Simulation summary

Zn2SiS4 (I-4), bands: hse06, direction: fastest, kelvin: 300, field: 100, length: 50
functional: ensemble Monte Carlo (on r2SCAN's valleys corrected by HSE06)
electron peak velocity v_peak: 1.26 10⁷ cm/s
field required for 90% of maximum electron velocity: 88 kV/cm
(v_peak − v_d(2E_peak))/v_peak for electrons: 15 %
drift velocity of electrons in an electric field of 100 kV/cm: 1.19 10⁷ cm/s
average energy per electron in an electric field of 100 kV/cm: 0.134 eV
average electron velocity over the first 50 nm at 100 kV/cm: 1.18 10⁷ cm/s

PtAsP (P213)
functional: ensemble Monte Carlo (on r2SCAN's valleys corrected by HSE06)
remark: still rising where the simulation ends
electron peak velocity v_peak: 0.97 10⁷ cm/s

calcium orthostannate (Pbam), bands: hse06, direction: fastest, kelvin: 300, field: 300, length: 50, mass: 0.4
functional: ensemble Monte Carlo (on r2SCAN's valleys corrected by HSE06, with an input set by hand)
remark: with an input chosen by hand
electron peak velocity v_peak: 1.91 10⁷ cm/s
field required for 90% of maximum electron velocity: 580 kV/cm
electron peak-velocity field: 790 kV/cm
(v_peak − v_d(2E_peak))/v_peak for electrons: 24 %
drift velocity of electrons in an electric field of 300 kV/cm: 1.23 10⁷ cm/s
average energy per electron in an electric field of 300 kV/cm: 0.071 eV

Rb2PdP2 (Cmcm)
functional: ensemble Monte Carlo (on r2SCAN's valleys corrected by HSE06)
remark: with couplings borrowed from higher states, still rising where the simulation ends
electron peak velocity v_peak: 0.40 10⁷ cm/s

AgCd2InSe4 (I-42m), bands: hse06, direction: fastest, kelvin: 300, field: 100, length: 50
functional: ensemble Monte Carlo (on r2SCAN's valleys corrected by HSE06)
electron peak velocity v_peak: 1.86 10⁷ cm/s
field required for 90% of maximum electron velocity: 13 kV/cm
electron peak-velocity field: 17 kV/cm
(v_peak − v_d(2E_peak))/v_peak for electrons: 33 %
average electron velocity over the first 50 nm at 100 kV/cm: 4.19 10⁷ cm/s
electron drift mobility in the field direction from Monte Carlo simulation: 1500 cm2/V·s

CaGa2P2 (P63/mmc), bands: hse06, direction: fastest, kelvin: 300, field: 100, length: 50, alpha: 0
functional: ensemble Monte Carlo (on r2SCAN's valleys corrected by HSE06, with an input set by hand)
remark: with an input chosen by hand, still rising where the simulation ends
electron peak velocity v_peak: 1.43 10⁷ cm/s

c-boron arsenide, bands: hse06, direction: fastest, kelvin: 300, field: 100, length: 50
functional: ensemble Monte Carlo (on r2SCAN's valleys corrected by HSE06)
remark: with couplings borrowed from higher states
electron peak velocity v_peak: 1.02 10⁷ cm/s
field required for 90% of maximum electron velocity: 33 kV/cm
(v_peak − v_d(2E_peak))/v_peak for electrons: 4 %
drift velocity of electrons in an electric field of 100 kV/cm: 1.01 10⁷ cm/s
average energy per electron in an electric field of 100 kV/cm: 0.313 eV
average electron velocity over the first 50 nm at 100 kV/cm: 1.43 10⁷ cm/s